1. Zr3Hf3N4O6 (space group Cm), +3% uniaxial strain along [010], other dimensions held: PBE (remark: doubtful) harmonic average of the effective mass of holes over crystal directions 1.791 m_e
2. GaInN2 (space group Cm), -0.8% uniaxial strain along [100]: PBE harmonic average of the effective mass of holes over crystal directions 0.142 m_e, energy difference ΔE with respect to the unstrained lattice 0.563 meV atom⁻¹, σ (uniaxial, tension positive) -1.542 GPa
3. AgCd2GaS4 (space group Pmn21): PBEsol harmonic average of the effective mass of holes over crystal directions 0.371 m_e
4. Al3SbAs2 (space group P3m1), -1.5% biaxial strain in the (0001) plane: PBE harmonic average of the effective mass of holes over crystal directions 0.228 m_e, energy difference ΔE with respect to the unstrained lattice 4.992 meV atom⁻¹, avg. in-plane stress (+ = tension) -2.091 GPa
5. potassium hexafluorotitanate(IV) (space group P-3m1), +1.5% shear strain between [11-20] and [1-100]: PBE (remark: doubtful) harmonic average of the effective mass of holes over crystal directions 6.883 m_e
6. Sn6Ge2SSe5Te2 (space group Pm): r²SCAN harmonic average of the effective mass of holes over crystal directions 0.512 m_e
7. α-B (space group R-3m), -1.6% biaxial strain in the (10-10) plane: r²SCAN harmonic average of the effective mass of holes over crystal directions 0.257 m_e; vs observed: unstrained B (β-rhombohedral, R-3m): hole mass 1.8 m_e
8. Sn2GaTaO6 (space group P4/mmm): PBE (remark: doubtful) harmonic average of the effective mass of holes over crystal directions 0.405 m_e